Simulation summary

GGA-PBE predicts that GeCO4 (P1) has a mean electron mass of 1.16 electron masses. HSE predicts that a neutral F interstitial (F_{i}) in Li3Cl2Br (P3m1) (supercell size: 36 atoms) (remark: doubtful) has a net spin moment of the cell of 0.000 μB and a largest spin moment on one atom of 0.001 μB. r²SCAN gives Ga2AlAs3 (Cmc2_1) a hole mass (harmonic mean over directions) of 0.204 m_e. GGA-PBE gives the (11-20) surface of TaSiC2 (R3m) (8.0 Å film) a density of states within about 0.2 eV of the Fermi level of 0.230 states/eV per atom.